First-principles data

Task: estimate the mBEEF result for CuCAsS in R3m, rhombohedral.
Answer: direction-averaged hole mass mh (harmonic mean) 0.562 mₑ

Q: What does r2SCAN give for Bi2GeO5 in Cmc21?
A: The direction-averaged hole mass mh (harmonic mean) is 1.512 mₑ.